DFT results

We ran ωB97X-D3(BJ) on the gas-phase ligand exchange AlF3 + Ga(CH3)3 → Al(CH3)F2 + Ga(CH3)2F and found that its r(Al–C) for the bond formed in the first product is 1.92 Å, its Mayer bond order of the new Al-C bond in the first product is 1.13, its net atomic charge of Al in the first product by Hirshfeld partitioning is 0.73 e, its r(Ga–F) for the bond formed in the second product is 1.78 Å, its Ga–F Mayer bond order in the second product (new bond) is 0.93 and its q_Hirshfeld(Ga) in product 2 is 0.59 e.
We ran ωB97X-D3(BJ) on the gas-phase protolysis Al(C2H5)3 + HBr → Al(C2H5)2Br + C2H6 and found that its R_Al–C (reacting bond in reactant 1) is 1.96 Å, its Mayer bond order of the reacting Al-C bond in the first reactant is 1.03, its q_Hirshfeld(Al) in the first reactant is 0.57 e, its H–Br interatomic distance for the bond undergoing reaction in the second reactant is 1.42 Å and its Mayer's bond order for the reacting hydrogen-bromine bond in the second-listed reactant is 0.99.
When the transition state of the gas-phase ligand exchange Rh(MeCp)(chd) + Al(CH3)3 → Rh(CH3)(chd) + Al(MeCp)(CH3)2 (singlet path, step 1 of 2; chd: 1,3-cyclohexadiene) is calculated with ωB97X-D3(BJ), the Al–C distance (bond formed in the reaction) is 2.32 Å and the Mayer bond order of the Al–C bond formed in the reaction is 0.44.
We ran ωB97X-D3(BJ) on the Al(CH3)Cl2···Ti(CH3)Cl3 product complex formed by gas-phase ligand exchange between Al(CH3)2Cl and TiCl4 (total electron spin 0) and found that its length of the Al–C bond that is cleaved in the reaction is 4.04 Å, its Mayer bond order (MBO) of the Al–C bond cleaved during the reaction is 0.00, its length of the Ti–Cl bond that is cleaved in the reaction is 2.51 Å, its Mayer bond order (MBO) of the Ti–Cl bond cleaved during the reaction is 0.56, its Al–Cl distance (bond formed in the reaction) is 2.23 Å and its Mayer bond order of the Al–Cl bond formed in the reaction is 0.71.